Benchmark for Sr3GaN3 (P63/m)

### Lattice constant a
| source | value | notes |
|---|---|---|
| DFT-PBEsol | 7.518 Å | calculated |
| DFT-PBE | 7.617 Å | calculated |
| experiment | 7.584 Å | hexagonal, 235 K |